PBEsol gives C2 Cd1 Hf3 [P63/mmc, no. 194] ((11-20) biaxial strain, ε = +1.6%) a density of states within about 0.4 eV of the Fermi level of 0.393 states/eV per atom, an energy relative to the unstrained cell of 7.328 meV/atom and a mean in-plane stress, positive in tension of 4.713 GPa.

r2SCAN+D3(BJ) predicts that Ag1 Al5 Ir1 Y1 [C2/m, no. 12] (uniaxial strain ∥ [010]: +2%, transverse dimensions constant) has a density of states within about 0.4 eV of the Fermi level of 0.312 states/eV per atom, an energy relative to the unstrained cell of 3.960 meV/atom and a uniaxial stress, positive in tension of 3.387 GPa.

r²SCAN predicts that TiCr2AlC2 [P63/mmc] (+2% uniaxial strain along [0001], other dimensions held) has a density of states within about 0.4 eV of the Fermi level of 0.514 states/eV per atom, a spin polarisation near the Fermi level of 29.02 % and a largest spin moment on one atom of 1.648 μB.

r2SCAN+rVV10 gives Pd1 Se4 Sn1 [P21/c, no. 14] a density of states within about 0.4 eV of the Fermi level of 0.372 states/eV per atom, a shear modulus (Hill average) of 12.74 GPa, a Young's modulus (Hill average) of 35.60 GPa, an energy relative to the C2/m structure of 157.7 meV/atom, a Poisson's ratio (Hill average) of 0.398 and a longitudinal speed of sound in a polycrystal of 3.447 km/s.

revTPSS gives Y2Zn17 [R-3m] (+2.4% biaxial strain in the (0001) plane) a density of states within about 0.4 eV of the Fermi level of 0.259 states/eV per atom.

OFR2 predicts that Sb2 Sr1 [P21/m, no. 11] has a density of states within about 0.4 eV of the Fermi level of 0.263 states/eV per atom.

r²SCAN gives Au3 Mo4 O12 [Im-3, no. 204] ((001) biaxial strain, ε = +1%) a density of states within about 0.4 eV of the Fermi level of 0.289 states/eV per atom, an energy relative to the unstrained cell of 3.109 meV/atom and a mean in-plane stress, positive in tension of 4.425 GPa.

r²SCAN gives Hf4 Ir4 Mo3 W1 Zr4 [P-43m, no. 215] ((001) biaxial strain, ε = -1.5%) a density of states within about 0.4 eV of the Fermi level of 0.735 states/eV per atom, an energy relative to the unstrained cell of 9.328 meV/atom and a mean in-plane stress, positive in tension of -5.856 GPa.

OFR2 gives MoWPt4Si6 [Pm] a density of states within about 0.4 eV of the Fermi level of 0.215 states/eV per atom.

r²SCAN gives La [I4/mmm, no. 139] a density of states within about 0.4 eV of the Fermi level of 1.605 states/eV per atom and a highest zone-centre vibration of the computed cell of 80.16 cm⁻¹.

LDA predicts that Ag2 Ga2 S1 Te3 [Pm, no. 6] (P1 chemical order, 50% hetero-pairs) has a density of states within about 0.4 eV of the Fermi level of 0.269 states/eV per atom.

PBEsol gives VS2 [Fd-3m] a density of states within about 0.4 eV of the Fermi level of 0.643 states/eV per atom, a spin polarisation near the Fermi level of 3.60 % and a largest spin moment on one atom of 0.195 μB.